Computed values

Task: estimate the DFT-r2SCAN result for Mn_Ti in zirconium titanium vanadium carbide ZrTi2V3C6 (C2/m, monoclinic) (substituted fraction x = 1/4).
Answer: density of states within about 0.4 eV of the Fermi energy 0.405 states/eV per atom, spin polarization P close to the Fermi level -6.89 %, net spin magnetic moment per cell 0.648 μ_B and largest on-site spin moment 2.519 μ_B

Q: What does DFT-r2SCAN give for Ta2RuCoNi4 intermetallic (Cmmm, orthorhombic)?
A: The density of states within about 0.4 eV of the Fermi energy is 0.608 states/eV per atom, the polycrystalline shear modulus in the Voigt-Reuss-Hill approximation is 124.5 GPa, the Young's modulus (Voigt–Reuss–Hill average) is 321.2 GPa, the ΔE_mix vs. Cmmm Ta2RuCo5 and Cmmm Ta2RuNi5 is -10.86 meV per atom, the Poisson's ratio (Voigt–Reuss–Hill average) is 0.291 and the longitudinal sound speed in the polycrystalline material is 5.764 km/s.

Task: estimate the DFT-PBEsol result for F substituting for O (6-fold site) in Na2MgIrO4 (P2/m) (1 in 16).
Answer: density of states within about 0.4 eV of the Fermi energy 0.424 states/eV per atom, spin polarization P close to the Fermi level -2.20 %, net spin magnetic moment per cell 0.227 μ_B and largest on-site spin moment 0.064 μ_B

Task: estimate the DFT-r2SCAN result for a neutral Zr vacancy in ZrRhPdAl (I-4m2) (32-atom cell) (remark: doubtful: the average over energy may be far from the value at the Fermi level itself, and can even change the other way).
Answer: density of states within about 0.4 eV of the Fermi energy 0.432 states/eV per atom

Task: estimate the DFT-r2SCAN result for Y_Ga^× (site 1 of 3) in MgY4Ga3 intermetallic (P4/mmm, tetragonal) (32 atoms/cell).
Answer: density of states within about 0.4 eV of the Fermi energy 0.747 states/eV per atom

Task: estimate the MS2 result for Mo_Ta in TaCr2 intermetallic (Fd-3m, cubic) (25% Mo-doped).
Answer: density of states within about 0.4 eV of the Fermi energy 1.055 states/eV per atom

Q: What does DFT-r2SCAN give for Fe_Pt in PtNiAl2 intermetallic (I-4m2, tetragonal) (substituted fraction x = 1/9)?
A: The density of states within about 0.4 eV of the Fermi energy is 0.289 states/eV per atom, the spin polarization P close to the Fermi level is -15.82 %, the net spin magnetic moment per cell is 2.494 μ_B and the largest on-site spin moment is 2.452 μ_B.

Q: What does DFT-r2SCAN give for WNiIrCo intermetallic (Ama2, orthorhombic)?
A: The density of states within about 0.4 eV of the Fermi energy is 0.645 states/eV per atom, the spin polarization P close to the Fermi level is -1.90 % and the largest on-site spin moment is 1.459 μ_B.